First-principles data

* a-GaZnO (Ga:Zn = 1:5), Zn atom (bonded to 3 O; to 5 O without the defect; 3.62 Å from the defect) at an O vacancy (charge +2; the missing O was bonded to 2 Ga and 1 Zn; nearest metals Zn at 2.3 Å, Ga at 2.9 Å, Ga at 2.9 Å, Zn at 3.0 Å and Zn at 3.2 Å): r2SCAN meta-GGA (remark: not checked against measurements; a learned potential made the glass; includes a lasting rearrangement of the glass; without the cell's charged background, about 0.2 eV higher per unit of positive charge; with the core hole its sign may differ) initial-state Zn 1s binding energy relative to the average for zinc in the defect-free film 0.97 eV, initial-state contribution to the Zn 1s binding energy shift, referenced to the same atom with no defect present 0.68 eV
* a-InZnO (In:Zn = 1:1), Zn atom (bonded to 5 O; to 4 O without the defect; 2.51 Å from the defect) at interstitial H (charge -1; as a hydroxyl; nearest metals Zn at 2.5 Å, Zn at 2.5 Å, In at 2.6 Å, In at 2.9 Å and In at 3.1 Å): r2SCAN meta-GGA (remark: not checked against measurements; a learned potential made the glass; it may ionize in a larger cell; metals trap two of the electrons, and in HSE06 such forms are almost never as stable as charge +1; includes a lasting rearrangement of the glass; without the cell's charged background, about 0.2 eV higher per unit of positive charge; with the core hole its sign may differ) initial-state Zn 1s binding energy relative to the average for zinc in the defect-free film 0.08 eV, initial-state contribution to the Zn 1s binding energy shift, referenced to the same atom with no defect present 0.04 eV
* amorphous mixed oxide of indium, gallium and zinc in the atomic proportions 5:1:3, Zn atom (bonded to 4 O; 2.53 Å from the defect) at an O vacancy holding two H (charge +2; as one H on metal and a hydroxyl; the missing O was bonded to 2 In, 1 Ga and 1 Zn; nearest metals In at 2.2 Å, Zn at 2.2 Å, In at 2.3 Å, Ga at 2.3 Å and In at 3.4 Å): r2SCAN meta-GGA (remark: not checked against measurements; a learned potential made the glass; without the cell's charged background, about 0.2 eV higher per unit of positive charge; with the core hole its sign may differ) initial-state Zn 1s binding energy relative to the average for zinc in the defect-free film -0.02 eV, initial-state contribution to the Zn 1s binding energy shift, referenced to the same atom with no defect present 0.10 eV
* a-InZnO (In:Zn = 2:1), Zn atom (bonded to 4 O; 3.79 Å from the defect) at interstitial H (charge -1; as H on metal; nearest metals In at 1.8 Å, In at 2.1 Å, In at 2.4 Å, Zn at 3.0 Å and Zn at 3.1 Å): r2SCAN meta-GGA (remark: not checked against measurements; a learned potential made the glass; usually not the lowest form at this charge; without the cell's charged background, about 0.2 eV higher per unit of positive charge; with the core hole its sign may differ) initial-state Zn 1s binding energy relative to the average for zinc in the defect-free film -0.10 eV, initial-state contribution to the Zn 1s binding energy shift, referenced to the same atom with no defect present -0.07 eV